DFT results

Q: What does r2SCAN+U give for Sc2TiVO6 (R3, rhombohedral)?
A: The rms displacement of O along c at 298 K is 0.074 Å and the root mean square atomic displacement (O, ⊥ c, 298 K) is 0.070 Å.

Task: estimate the r²SCAN result for ZrCoP (Pnma, orthorhombic).
Answer: rms displacement of Zr along the a axis at 298 K 0.054 Å, √⟨u_b²⟩ of Zr at 298 K 0.058 Å, rms displacement of Zr along c at 298 K 0.054 Å, rms displacement of Co along the a axis at 298 K 0.063 Å, √⟨u_b²⟩ of Co at 298 K 0.061 Å and rms displacement of Co along c at 298 K 0.067 Å

Task: estimate the r²SCAN result for LiBiF6 (R-3).
Answer: rms displacement of Li along c at 298 K 0.138 Å, root mean square atomic displacement (Li, ⊥ c, 298 K) 0.144 Å, rms displacement of Bi along c at 298 K 0.099 Å, root mean square atomic displacement (Bi, ⊥ c, 298 K) 0.106 Å, rms displacement of F along c at 298 K 0.140 Å and root mean square atomic displacement (F, ⊥ c, 298 K) 0.139 Å

Q: What does r2SCAN+U give for manganese metatitanate (Cmcm, orthorhombic)?
A: The rms displacement of O along the a axis at 298 K is 0.117 Å, the √⟨u_b²⟩ of O at 298 K is 0.113 Å and the rms displacement of O along c at 298 K is 0.114 Å.

Task: estimate the r2SCAN+rVV10 result for SrCa2BiN (P4/mmm).
Answer: rms displacement of Sr along c at 298 K 0.076 Å, root mean square atomic displacement (Sr, ⊥ c, 298 K) 0.097 Å, rms displacement of Ca along c at 298 K 0.113 Å, root mean square atomic displacement (Ca, ⊥ c, 298 K) 0.099 Å, rms displacement of Bi along c at 298 K 0.103 Å and root mean square atomic displacement (Bi, ⊥ c, 298 K) 0.088 Å

Q: What does r²SCAN give for Nd2AlO3N (I4mm, tetragonal)?
A: The rms displacement of N along c at 298 K is 0.060 Å and the root mean square atomic displacement (N, ⊥ c, 298 K) is 0.079 Å.

Q: What does r²SCAN give for BaSi6ON8 (Imm2, orthorhombic)?
A: The rms displacement of O along the a axis at 298 K is 0.091 Å, the √⟨u_b²⟩ of O at 298 K is 0.053 Å, the rms displacement of O along c at 298 K is 0.087 Å, the rms displacement of N along the a axis at 298 K is 0.067 Å, the √⟨u_b²⟩ of N at 298 K is 0.073 Å and the rms displacement of N along c at 298 K is 0.066 Å.

Task: estimate the r2SCAN+U result for Ca2VO3 (Immm, orthorhombic).
Answer: rms displacement of O along the a axis at 298 K 0.072 Å, √⟨u_b²⟩ of O at 298 K 0.075 Å and rms displacement of O along c at 298 K 0.072 Å

Q: What does r²SCAN give for LiSr3SbO6 (R-3c, rhombohedral)?
A: The rms displacement of O along c at 298 K is 0.100 Å and the root mean square atomic displacement (O, ⊥ c, 298 K) is 0.096 Å.

Task: estimate the r²SCAN result for Ge2ON2 (Cmc2_1, orthorhombic).
Answer: rms displacement of Ge along the a axis at 298 K 0.069 Å, √⟨u_b²⟩ of Ge at 298 K 0.061 Å, rms displacement of Ge along c at 298 K 0.059 Å, rms displacement of O along the a axis at 298 K 0.070 Å, √⟨u_b²⟩ of O at 298 K 0.103 Å and rms displacement of O along c at 298 K 0.109 Å

Task: estimate the r2SCAN+U result for NiFeTeO6 (P4_2nm, tetragonal).
Answer: rms displacement of Ni along c at 298 K 0.053 Å, root mean square atomic displacement (Ni, ⊥ c, 298 K) 0.060 Å, rms displacement of Fe along c at 298 K 0.056 Å, root mean square atomic displacement (Fe, ⊥ c, 298 K) 0.068 Å, rms displacement of Te along c at 298 K 0.049 Å and root mean square atomic displacement (Te, ⊥ c, 298 K) 0.055 Å

Q: What does r²SCAN give for ZrIn2 (I4_1/amd, tetragonal)?
A: The rms displacement of Zr along c at 298 K is 0.075 Å, the root mean square atomic displacement (Zr, ⊥ c, 298 K) is 0.078 Å, the rms displacement of In along c at 298 K is 0.087 Å and the root mean square atomic displacement (In, ⊥ c, 298 K) is 0.084 Å.

Task: estimate the r²SCAN result for Rb2LiLa(BO3)2 (P2_1/c, monoclinic).
Answer: rms displacement of La along the a axis at 298 K 0.077 Å, √⟨u_b²⟩ of La at 298 K 0.085 Å, rms displacement of La along c at 298 K 0.084 Å, rms displacement of B along the a axis at 298 K 0.094 Å, √⟨u_b²⟩ of B at 298 K 0.098 Å and rms displacement of B along c at 298 K 0.095 Å

Task: estimate the r²SCAN result for La6RhO12 (R-3, rhombohedral).
Answer: rms displacement of La along c at 298 K 0.073 Å, root mean square atomic displacement (La, ⊥ c, 298 K) 0.075 Å, rms displacement of Rh along c at 298 K 0.061 Å, root mean square atomic displacement (Rh, ⊥ c, 298 K) 0.063 Å, rms displacement of O along c at 298 K 0.088 Å and root mean square atomic displacement (O, ⊥ c, 298 K) 0.092 Å

Task: estimate the r2SCAN+rVV10 result for ordered CdTe0.25Se0.5S0.25 (I-42m, tetragonal).
Answer: rms displacement of S along c at 298 K 0.121 Å and root mean square atomic displacement (S, ⊥ c, 298 K) 0.126 Å

Q: What does r2SCAN+rVV10 give for MnOSe (Pnma, orthorhombic)?
A: The rms displacement of Se along the a axis at 298 K is 0.083 Å, the √⟨u_b²⟩ of Se at 298 K is 0.085 Å and the rms displacement of Se along c at 298 K is 0.105 Å.

Task: estimate the r²SCAN result for BaAu2P4 (Fddd, orthorhombic).
Answer: rms displacement of Ba along the a axis at 298 K 0.134 Å, √⟨u_b²⟩ of Ba at 298 K 0.158 Å, rms displacement of Ba along c at 298 K 0.133 Å, rms displacement of Au along the a axis at 298 K 0.113 Å, √⟨u_b²⟩ of Au at 298 K 0.108 Å and rms displacement of Au along c at 298 K 0.125 Å

Q: What does r2SCAN+U give for Ca3Mn2Si3O12 (I41/a)?
A: The rms displacement of O along c at 298 K is 0.077 Å and the root mean square atomic displacement (O, ⊥ c, 298 K) is 0.080 Å.

Task: estimate the r²SCAN result for Ba2Si5N8 (Pmn2_1, orthorhombic).
Answer: rms displacement of N along the a axis at 298 K 0.068 Å, √⟨u_b²⟩ of N at 298 K 0.065 Å and rms displacement of N along c at 298 K 0.072 Å

Task: estimate the r²SCAN result for BaSc2F8 (C2/m, monoclinic).
Answer: rms displacement of Ba along the a axis at 298 K 0.088 Å, √⟨u_b²⟩ of Ba at 298 K 0.078 Å, rms displacement of Ba along c at 298 K 0.078 Å, rms displacement of Sc along the a axis at 298 K 0.070 Å, √⟨u_b²⟩ of Sc at 298 K 0.074 Å and rms displacement of Sc along c at 298 K 0.070 Å

Task: estimate the r²SCAN result for Ag2BeGeO4 (I-4, tetragonal).
Answer: rms displacement of O along c at 298 K 0.106 Å and root mean square atomic displacement (O, ⊥ c, 298 K) 0.093 Å

Q: What does r²SCAN give for Ba2TiOF6 (Cc, monoclinic)?
A: The rms displacement of O along the a axis at 298 K is 0.125 Å, the √⟨u_b²⟩ of O at 298 K is 0.111 Å, the rms displacement of O along c at 298 K is 0.075 Å, the rms displacement of F along the a axis at 298 K is 0.119 Å, the √⟨u_b²⟩ of F at 298 K is 0.118 Å and the rms displacement of F along c at 298 K is 0.121 Å.

Q: What does r²SCAN give for CaTi5O11 (Pnma, orthorhombic)?
A: The rms displacement of Ca along the a axis at 298 K is 0.074 Å, the √⟨u_b²⟩ of Ca at 298 K is 0.129 Å, the rms displacement of Ca along c at 298 K is 0.080 Å, the rms displacement of Ti along the a axis at 298 K is 0.063 Å, the √⟨u_b²⟩ of Ti at 298 K is 0.069 Å and the rms displacement of Ti along c at 298 K is 0.062 Å.

Task: estimate the r2SCAN+U result for LiMnPO4 (Pnma).
Answer: rms displacement of P along the a axis at 298 K 0.072 Å, √⟨u_b²⟩ of P at 298 K 0.073 Å, rms displacement of P along c at 298 K 0.066 Å, rms displacement of O along the a axis at 298 K 0.094 Å, √⟨u_b²⟩ of O at 298 K 0.094 Å and rms displacement of O along c at 298 K 0.085 Å